[r2SCAN+rVV10] monoclinic K3US4 (space group P2/c, No. 13): magnitude of m_s(U) with SOC = 1.08 μ_B
[r2SCAN+rVV10] trigonal KAgNpBr6 (space group P-31c, No. 163): magnitude of m_s(Np) with SOC = 2.83 μ_B, spin contribution to the total magnetic moment with SOC = 2.88 μB per formula unit
[r2SCAN] monoclinic Ni2Pt6Sn (space group C2/m, No. 12): magnitude of m_s(Ni) with SOC = 0.89 μ_B
[r2SCAN+rVV10] rhombohedral Tl4Y3PaTe8 (space group R-3m, No. 166): magnitude of m_s(Pa) with SOC = 1.30 μ_B
[r2SCAN] orthorhombic VRhPt2 (space group Amm2, No. 38): magnitude of m_s(Rh) with SOC = 0.39 μ_B, magnitude of m_s(Pt) with SOC = 0.13 μ_B, spin contribution to the total magnetic moment with SOC = 0.29 μB per formula unit
[r2SCAN+rVV10] monoclinic Li3Y2PaTe6 (space group C2/m, No. 12): magnitude of m_s(Pa) with SOC = 1.12 μ_B
[r2SCAN] cubic U6Fe16Si7 (space group Fm-3m, No. 225): magnitude of m_s(U) with SOC = 1.94 μ_B, magnitude of m_s(Fe) with SOC = 2.37 μ_B, spin contribution to the total magnetic moment with SOC = 20.93 μB per formula unit
[r2SCAN] Co3Pt7 (space group C2/m): magnitude of m_s(Co) with SOC = 2.24 μ_B, magnitude of m_s(Pt) with SOC = 0.34 μ_B, spin contribution to the total magnetic moment with SOC = 8.64 μB per formula unit
[r2SCAN] orthorhombic Ni2Pt (space group Pnma, No. 62): magnitude of m_s(Ni) with SOC = 0.92 μ_B, magnitude of m_s(Pt) with SOC = 0.37 μ_B, spin contribution to the total magnetic moment with SOC = 2.05 μB per formula unit
[r2SCAN] Rb2PaMoO6 (space group I4/mmm): magnitude of m_s(Mo) with SOC = 0.45 μ_B
[r2SCAN+rVV10] monoclinic K2TlSnBr6 (space group P21/c, No. 14): magnitude of m_s(Sn) with SOC = 0.16 μ_B
[r2SCAN+U+rVV10] monoclinic RbNaCoI4 (space group P21/m, No. 11): magnitude of m_s(Co) with SOC = 2.57 μ_B